r2SCAN+U gives Co₂O₅Sr₂ in Pm, monoclinic a magnetic moment per atom of 0.00 Bohr magnetons per atom.
DFT-r2SCAN gives V3Ni12Zn in P4/mmm a magnetic moment per atom of 0.00 Bohr magnetons per atom.
DFT-r2SCAN predicts that Co₈HfZr₃ in R3m, rhombohedral has a magnetic moment per atom of 0.68 Bohr magnetons per atom.
r2SCAN+U predicts that NiO₆PdY₂ in P2₁/c, monoclinic has a magnetic moment per atom of 0.00 Bohr magnetons per atom.
r2SCAN+rVV10 predicts that Br₅Cl₂Cs₃Pu₂ in I4/mmm, tetragonal has a magnetic moment per atom of 0.00 Bohr magnetons per atom.
r2SCAN+rVV10 predicts that CsMn₄S₈ in R-3m, rhombohedral has a magnetic moment per atom of 0.40 Bohr magnetons per atom.
r2SCAN+U predicts that CrF₆MgNa in P-31c, trigonal has a magnetic moment per atom of 0.33 Bohr magnetons per atom.
DFT-r2SCAN gives Cs₂F₆Hg in P6₃mc, hexagonal a magnetic moment per atom of 0.00 Bohr magnetons per atom.